1. body-centered tetragonal indium metal, Zn_In center, 1 in 27: PBEsol substitution energy 0.44 eV
2. rhombohedral ScAlO3 (scandium orthoaluminate) (space group No. 146), Ti_Sc center (site 2 of 2), 1 in 8: RPBE (remark: doubtful: it includes the strain energy of another functional's geometry) substitution energy 2.01 eV
3. tetragonal Al5Rh4Ir (space group No. 83), Ga_Al center (next to 8 Rh), 1 in 15: PET-MAD-S 1.6 (machine-learned potential) substitution energy 0.86 eV
4. tetragonal Zn3P2S8 (space group No. 118), Al_Zn center (site 2 of 2), 1 in 6: PET-OMat-S (machine-learned potential) substitution energy -0.10 eV